First-principles data

| compound | symmetry | functional | result |
|---|---|---|---|
| monoclinic Rb3La2BiTe6 | C2/m | r²SCAN+rVV10 | Bi quadrupolar coupling constant C_Q (absolute value) 83.3 MHz; highest Bi NQR frequency 13.9 MHz |
| monoclinic MgAu2In | P2/m | r²SCAN | In quadrupolar coupling constant C_Q (absolute value) 120 MHz; highest In NQR frequency 20.1 MHz |
| hexagonal SrLuSi4N7 | P63mc | r²SCAN | Lu quadrupolar coupling constant C_Q (absolute value) 201 MHz; highest Lu NQR frequency 43.1 MHz |
| monoclinic ZrTaSe4 | C2/m | r²SCAN+rVV10 | Ta quadrupolar coupling constant C_Q (absolute value) 1108 MHz; highest Ta NQR frequency 233 MHz |
| rhombohedral CrPHS | R3m | r²SCAN+rVV10 | S quadrupolar coupling constant C_Q (absolute value) 6.98 MHz; highest S NQR frequency 3.49 MHz |
| Ba2SrAs4 | Fdd2 | r²SCAN+rVV10 | Sr quadrupolar coupling constant C_Q (absolute value) 42.4 MHz; highest Sr NQR frequency 6.91 MHz |
| hexagonal CaNi2H6 | P6/mmm | r²SCAN | Ni quadrupolar coupling constant C_Q (absolute value) 37.0 MHz; highest Ni NQR frequency 18.5 MHz; EFG V_zz (H) -0.56 ×10²¹ V/m²; hydrogen electric field gradient (EFG) asymmetry parameter 0.61; H quadrupolar coupling constant C_Q (absolute value) 0.039 MHz; highest H NQR frequency 0.035 MHz |
| tetragonal HfPd14Cu | P4/mmm | r²SCAN | Cu quadrupolar coupling constant C_Q (absolute value) 4.41 MHz; highest Cu NQR frequency 2.21 MHz |
| orthorhombic SrPdZn2Si | Imm2 | r²SCAN | Pd quadrupolar coupling constant C_Q (absolute value) 116 MHz; highest Pd NQR frequency 31.6 MHz; EFG V_zz (Si) 2.22 ×10²¹ V/m²; silicon electric field gradient (EFG) asymmetry parameter 0.01 |
| monoclinic InAlCrF6 | C2 | r²SCAN+U | Al quadrupolar coupling constant C_Q (absolute value) 2.12 MHz; highest Al NQR frequency 0.621 MHz; EFG V_zz (Cr) -6.90 ×10²¹ V/m²; chromium electric field gradient (EFG) asymmetry parameter 0.48; Cr quadrupolar coupling constant C_Q (absolute value) 25.0 MHz; highest Cr NQR frequency 13.0 MHz |
| monoclinic Sr2CeCu2S5 | C2/m | r²SCAN | Cu quadrupolar coupling constant C_Q (absolute value) 9.24 MHz; highest Cu NQR frequency 4.65 MHz |
| rhombohedral LaPt4Ga2Al | R-3m | r²SCAN | Ga quadrupolar coupling constant C_Q (absolute value) 31.5 MHz; highest Ga NQR frequency 15.7 MHz; EFG V_zz (Al) -0.03 ×10²¹ V/m² |
| tetragonal Sc4Mg5Zr4 | I4/m | r²SCAN | Zr quadrupolar coupling constant C_Q (absolute value) 20.3 MHz; highest Zr NQR frequency 5.62 MHz |
| rhombohedral La2CoGeO6 | R-3 | r²SCAN+U | Co quadrupolar coupling constant C_Q (absolute value) 103 MHz; highest Co NQR frequency 22.1 MHz; EFG V_zz (Ge) 0.36 ×10²¹ V/m²; germanium electric field gradient (EFG) asymmetry parameter 0.02; Ge quadrupolar coupling constant C_Q (absolute value) 1.71 MHz; highest Ge NQR frequency 0.286 MHz |
| tetragonal LaMgAg2Al | I-4m2 | r²SCAN | Al quadrupolar coupling constant C_Q (absolute value) 3.80 MHz; highest Al NQR frequency 1.14 MHz |
| orthorhombic CaMg2Al | Cmcm | r²SCAN | Mg quadrupolar coupling constant C_Q (absolute value) 2.00 MHz; highest Mg NQR frequency 0.548 MHz; EFG V_zz (Al) 0.92 ×10²¹ V/m²; aluminum electric field gradient (EFG) asymmetry parameter 0.79; Al quadrupolar coupling constant C_Q (absolute value) 3.26 MHz; highest Al NQR frequency 0.892 MHz |